Calculated properties

bare Mo(110), reaction EtI → I* + C2H5* (EtI = iodoethane), 1.12 nm² cell; r2SCAN+rVV10 (remark: not checked against measurements); ΔEr for forming the adsorbed products from the non-interacting reactants: -3.74 eV
*CH3C(O)C(CH)CH2 → *CH2C(CH)C(CH2)O + *H over Ru(10-11); optB88-vdW//rev-vdW-DF2 (remark: not checked against measurements); ΔE_rxn (species adsorbed separately): -0.16 eV